1. first intermediate, Cd-Te oxidation of Cd(OH)(H2O)2-TeH (CdTe cluster) by H2O2, aq., 3 further explicit waters, etchant at 1 mol/L, multistep oxidation; at this point: with the bond whole and no new group other than water on the metal after the oxidant has split: B3LYP-D4/C-PCM d(Cd–Te) for the bond to the leaving group 2.856 Å